Simulation summary

compound & case & theory & remark & result \\
\hline
a free-standing (011) film of 6 cation layers cut from polar orthorhombic (Pca21) HfO2 & polar axis c, bare & r²SCAN+rVV10 & not checked against measurements; includes the effect of the field from its faces' net charge; it may have no barrier to the lower form; only metastable & surface excess energy per unit area relative to the parent crystal, averaged over both sides 2.228 J m-2; E$_{rel}$ (reference: bulk monoclinic P21/c) 905.5 meV per cation; energy relative to the most stable structure found for this film 201 meV per cation \\
free-standing (101) slab of polar orthorhombic (Pca21) ZrO$_2$ with 16 cation layers & polar axis ∥ c, adsorbate-free, P+ and P− faces refer to the as-cut slab & one-shot HSE06 on r²SCAN+rVV10 orbitals and geometries & not checked against measurements; the film left that phase as it relaxed, and what it became depends on the search & surface excess energy per unit area relative to the parent crystal, averaged over both sides 1.786 J m-2; E$_{rel}$ (reference: bulk monoclinic P21/c) 320.8 meV per cation \\